Simulation summary

* monoclinic Sn2HfGeN4 (Cm), substitutional vanadium on the Ge site, 1/4 substitution: SCAN (remark: doubtful: it includes the strain energy of another functional's geometry) substitution energy -1.59 eV
* hexagonal Ti5Ge3 (P6_3/mcm), substitutional Mg on the Ti site (Mg_Ti) (8-fold site), 1/20 substitution: DFT (PBEsol) substitution energy 1.61 eV
* orthorhombic ordered Sn0.3125Ge0.6875 (Pmm2), substitutional Ga on the Sn site (Ga_Sn) (site 1 of 3), 1/10 substitution: DFT (PBE) (remark: doubtful: it includes the strain energy of another functional's geometry) substitution energy 0.02 eV
* cuprite Cu2O, substitutional Pd on the Cu site (Pd_Cu), 1/32 substitution: DFT (r2SCAN) substitution energy 0.48 eV
* α-Si3N4, substitutional S on the N site (S_N) (site 4 of 4), 1/16 substitution: SevenNet-l3i5+D3(BJ) (machine-learned potential) substitution energy 2.54 eV
* trigonal In2GaP2Bi (P3m1), substitutional Sn on the Bi site (Sn_Bi), 1/4 substitution: DFT (PBEsol) (remark: doubtful) substitution energy -0.12 eV
* monoclinic BiSb3S2Te4 (Cm), substitutional N on the S site (N_S) (next to 3 Bi), 1/6 substitution: PBE+D3(BJ) substitution energy 2.86 eV
* orthorhombic ordered SnS1.5Te0.5 (Ima2), substitutional In on the Sn site (In_Sn) (next to 4 S and 2 Te), 1/8 substitution: vdW-DF-cx (remark: doubtful: it includes the strain energy of another functional's geometry) substitution energy -0.24 eV
* cubic AlN (Fm-3m), substitutional Pb on the Al site (Pb_Al), 1/27 substitution: MACE-MPA-0 (machine-learned potential) substitution energy 8.63 eV
* δ-WN, substitutional Ta on the W site (Ta_W), 1/18 substitution: AM05 (remark: doubtful: it includes the strain energy of another functional's geometry) substitution energy -2.12 eV
* TaTi3Si4 (Pmmm), W substituting for Ta, 1 in 4: DFT (PBE) substitution energy 0.64 eV
* monoclinic ordered Sn0.5Ge0.5Se0.25Te0.75 (Pm), substitutional Bi on the Sn site (Bi_Sn) (8-fold site), 1/8 substitution: rev-vdW-DF2 substitution energy 0.71 eV
* Cu (Fm-3m), Ag substituting for Cu, 1 in 27: PET-OMAD-S (machine-learned potential) substitution energy 0.44 eV
* Co2Pd (P-3m1), Ga substituting for Co, 1 in 18: DFT (LDA) substitution energy -1.05 eV
* B20 PtAl, substitutional Zn on the Al site (Zn_Al), 1/16 substitution: PET-OMat-S (machine-learned potential) substitution energy 1.04 eV
* monoclinic Pb6S5Se (P2/m), substitutional Ge on the Pb site (Ge_Pb) (site 1 of 4), 1/12 substitution: PET-OMAD-S (machine-learned potential) substitution energy 0.76 eV